Computed values

KAlC$_{2}$O$_{6}$ in R$\bar{3}$ by r2SCAN+rVV10 → crystallographic density D$_{x}$ 2.77 g/cm³, signed distance to the hull of all other phases (positive above) -85 meV atom⁻¹, E$_{coh}$ 5.85 eV per atom